Computed values

crystal, space group, system, method, remark, result, experimental value
Zr2CrAl3, #166, -, r2SCAN meta-GGA, -, mass per unit volume 4.94 g/cm³; energy above the lowest-energy combination of other phases 10 meV per atom; atomization energy per atom 4.75 eV atom⁻¹; density of states at the Fermi energy 0.60 per eV per atom, -
Os5Cu2Zn2H, P-3m1, -, r2SCAN meta-GGA, -, mass per unit volume 15.68 g/cm³; energy above the lowest-energy combination of other phases 74 meV per atom; atomization energy per atom 5.34 eV atom⁻¹; density of states at the Fermi energy 0.41 per eV per atom, -
Sr3Nd8Ni8Sb8Te3, Imm2, -, r2SCAN+rVV10, -, volume per atom 25.2 Å3/atom, -
Ag2ZrSiO5, #52, -, r2SCAN meta-GGA, -, formation enthalpy -2.26 eV atom⁻¹, -
Mg4Ti3O10, #1, -, HSE06 hybrid DFT, -, net magnetization 0.00 μ_B/atom, -
MgZnSiO4, Pnma, (101) surface, r2SCAN meta-GGA, -, specific surface energy 1.37 J m⁻², -
(112) TiFeSb surface, #62, -, r2SCAN meta-GGA, -, work function Φ 4.46 eV, -
Cs2GeF6, Fm-3m, -, r2SCAN+rVV10, -, incompressibility 22 GPa, -
TlHoTe2, #166, -, r2SCAN+rVV10, -, mass per unit volume 7.70 g/cm³; energy above the lowest-energy combination of other phases -51 meV per atom, "density = 7.48 g/cm³ (α-NaFeO2 type, X-ray density)"
Sr2B2O5, P-1, -, r2SCAN meta-GGA, -, formation enthalpy -3.02 eV atom⁻¹, -
Hf2HS, P4/nmm, -, r2SCAN+rVV10, -, incompressibility 126 GPa, -
(13-1) Zr2ZnN surface, #12, -, DFT-LDA, -, work function Φ 3.57 eV, -
(301) LuCuO3 surface, #62, -, r2SCAN+U+rVV10, may be polar, specific surface energy 1.62 J m⁻², -
Be4TaN4, #194, dilute Cu solute, r2SCAN meta-GGA, -, solution energy of Cu -0.33 eV; solution enthalpy ΔH_sol of Cu at the solid solubility limit -0.33 eV; lattice volume change per dissolved copper atom 9.3 Å³; excess of the dissolution enthalpy at saturation over its element-referenced value 0.00 eV, -
(001) Ta2Te3 surface, #12, -, r2SCAN+D4, -, specific surface energy 0.14 J m⁻², -
alpha-SrHPO4, P-1, -, HSE06 hybrid DFT, -, formation enthalpy -2.50 eV atom⁻¹, SrHPO4 (phase not stated): formation enthalpy = -1822 kJ/mol (298 K)